Se75Si25 glass; r2SCAN+rVV10 (remark: a learned potential made the glass; this method failed its lab check; its conductivities tend to be low); Allen–Feldman thermal conductivity κAF at T = 100 K: 0.116 W/(m·K); Allen–Feldman thermal conductivity κAF at T = 150 K: 0.127 W/(m·K); Allen–Feldman thermal conductivity κAF at T = 200 K: 0.133 W/(m·K); Allen–Feldman thermal conductivity κAF at T = 250 K: 0.137 W/(m·K); Allen–Feldman thermal conductivity κAF at T = 400 K: 0.143 W/(m·K); Allen–Feldman thermal conductivity κAF at T = 500 K: 0.145 W/(m·K)
Sn5Ge38Se57 glass (at.%); r2SCAN+rVV10 (remark: a learned potential made the glass; this method failed its lab check; its conductivities tend to be low); Allen–Feldman thermal conductivity κAF at T = 100 K: 0.161 W/(m·K); Allen–Feldman thermal conductivity κAF at T = 150 K: 0.172 W/(m·K); Allen–Feldman thermal conductivity κAF at T = 200 K: 0.177 W/(m·K); Allen–Feldman thermal conductivity κAF at T = 250 K: 0.179 W/(m·K); Allen–Feldman thermal conductivity κAF at T = 400 K: 0.182 W/(m·K); Allen–Feldman thermal conductivity κAF at T = 500 K: 0.183 W/(m·K)